First-principles data

Q: What does rev-vdW-DF2 give for manganese arsenide (MnAs) (Pnma, No. 62)?
A: The density of states N(E) averaged over approximately E$_{F}$ ± 0.2 eV is 0.557 states/eV per atom, the spin polarization around the Fermi energy is -45.95 % and the largest on-site spin moment is 1.673 Bohr magnetons.
As measured, MnAs (NiAs type, P63/mmc) has an ordered moment of 3.5 μB (powder, for Mn, 130 K, magnetic form factor extrapolated to zero scattering vector, neutron diffraction).

Q: What does DFT-PBEsol give for InGaNAs (P3m1)?
A: The density of states N(E) averaged over approximately E$_{F}$ ± 0.2 eV is 0.105 states/eV per atom.

Task: estimate the DFT (LDA) result for the (100) surface of TiMo3CN (Imm2) (6.4 Å film).
Answer: density of states N(E) averaged over approximately E$_{F}$ ± 0.2 eV 0.906 states/eV per atom

Task: estimate the DFT-PBE result for Al$_{3}$Ba$_{3}$Ge$_{2}$Si (R32, No. 155).
Answer: density of states N(E) averaged over approximately E$_{F}$ ± 0.2 eV 0.553 states/eV per atom

Q: What does DFT-r2SCAN give for CoGe$_{2}$NiSi$_{2}$ (R3m, No. 160)?
A: The density of states N(E) averaged over approximately E$_{F}$ ± 0.2 eV is 0.181 states/eV per atom.

Task: estimate the DFT-PBE result for a (0001) film of WSi2 (about 9 Å thick, with Sn for the outermost Si).
Answer: density of states N(E) averaged over approximately E$_{F}$ ± 0.2 eV 0.731 states/eV per atom

Q: What does DFT-PBE give for the GeSiW (001) surface (Cmcm, No. 63) (t$_{film}$ = 4.6 Å)?
A: The density of states N(E) averaged over approximately E$_{F}$ ± 0.2 eV is 0.797 states/eV per atom.

Q: What does DFT-PBE give for the GeNi$_{2}$Si (010) surface (Pmc2$_{1}$, No. 26) (t$_{film}$ = 5.7 Å)?
A: The density of states N(E) averaged over approximately E$_{F}$ ± 0.2 eV is 0.657 states/eV per atom.

Task: estimate the DFT (LDA) result for C$_{2}$HfTa (P4/mmm, No. 123).
Answer: density of states N(E) averaged over approximately E$_{F}$ ± 0.2 eV 0.262 states/eV per atom and mean Fermi speed 8.097 10⁵ m/s

Q: What does DFT (LDA) give for the (001) surface of TiGeSi (C2/c) (6.5 Å film)?
A: The density of states N(E) averaged over approximately E$_{F}$ ± 0.2 eV is 0.971 states/eV per atom.

Q: What does DFT (LDA) give for the NiPtSi$_{2}$ (010) surface (Pmc2$_{1}$, No. 26) (t$_{film}$ = 5.7 Å)?
A: The density of states N(E) averaged over approximately E$_{F}$ ± 0.2 eV is 0.584 states/eV per atom.

Task: estimate the DFT-r2SCAN result for a thin film exposing the (001) face of AuGa (ca. 9 Å thick) (remark: doubtful).
Answer: density of states N(E) averaged over approximately E$_{F}$ ± 0.2 eV 0.365 states/eV per atom

Q: What does DFT-r2SCAN give for the Heusler FeRu$_{2}$Sn (110) surface (t$_{film}$ = 8.7 Å)?
A: The density of states N(E) averaged over approximately E$_{F}$ ± 0.2 eV is 0.657 states/eV per atom, the spin polarization around the Fermi energy is 16.39 % and the largest on-site spin moment is 3.265 Bohr magnetons.

Q: What does DFT-PBE give for the O$_{4}$RuTi (100) surface (P$\bar{4}$2$_{1}$m, No. 113) (t$_{film}$ = 9.3 Å)?
A: The density of states N(E) averaged over approximately E$_{F}$ ± 0.2 eV is 0.696 states/eV per atom.

Task: estimate the DFT-PBEsol result for AgCu$_{6}$ (C2/m, No. 12).
Answer: density of states N(E) averaged over approximately E$_{F}$ ± 0.2 eV 0.295 states/eV per atom

Task: estimate the DFT-PBE result for the (010) surface of Ni2PI (Cm) (5.6 Å film).
Answer: density of states N(E) averaged over approximately E$_{F}$ ± 0.2 eV 0.687 states/eV per atom

Task: estimate the DFT-r2SCAN result for the (001) surface of B20 NiSi (P213) (8.9 Å film).
Answer: density of states N(E) averaged over approximately E$_{F}$ ± 0.2 eV 0.279 states/eV per atom

Task: estimate the r²SCAN+SOC result for the C$_{2}$PTa (11$\bar{2}$0) surface (R3m, No. 160) (t$_{film}$ = 15.2 Å) (remark: doubtful: the cells may differ in a second way, such as a distortion that only some of them made, so their differences needn't come from the stated change).
Answer: density of states N(E) averaged over approximately E$_{F}$ ± 0.2 eV 0.429 states/eV per atom

Q: What does DFT-PBEsol give for the O'3-sodium nickelate (100) surface (C2/m, No. 12) (t$_{film}$ = 10.0 Å) (remark: doubtful)?
A: The density of states N(E) averaged over approximately E$_{F}$ ± 0.2 eV is 0.229 states/eV per atom and the spin polarization around the Fermi energy is -44.70 %.

Task: estimate the DFT-PBE result for the FeSi-type AlPt (001) surface (t$_{film}$ = 9.8 Å).
Answer: density of states N(E) averaged over approximately E$_{F}$ ± 0.2 eV 0.293 states/eV per atom

Task: estimate the DFT (LDA) result for CoRuSi$_{2}$ (P2$_{1}$, No. 4).
Answer: density of states N(E) averaged over approximately E$_{F}$ ± 0.2 eV 0.796 states/eV per atom and largest on-site spin moment 0.000 Bohr magnetons

Q: What does DFT-r2SCAN give for the (010) surface plane of petříčekite (copper diselenide) (t$_{film}$ = 15.3 Å)?
A: The density of states N(E) averaged over approximately E$_{F}$ ± 0.2 eV is 0.512 states/eV per atom.

Q: What does AM05 give for the (010) surface of WMoSi4 (Cmmm) (3.9 Å film)?
A: The density of states N(E) averaged over approximately E$_{F}$ ± 0.2 eV is 1.108 states/eV per atom.

Task: estimate the DFT-r2SCAN result for the (010) surface of PdIn2 (I4/mmm) (3.7 Å film).
Answer: density of states N(E) averaged over approximately E$_{F}$ ± 0.2 eV 0.485 states/eV per atom